With HSE06, we obtain for the (110) CrRh8 surface in I4/mmm, tetragonal (11.3 Å thick layer) a work function of 4.87 eV.
Calculations on the (001) Hf5C4N surface in I4/m, tetragonal (9.2 Å thick layer) with r²SCAN+SOC yield a work function of 3.45 eV.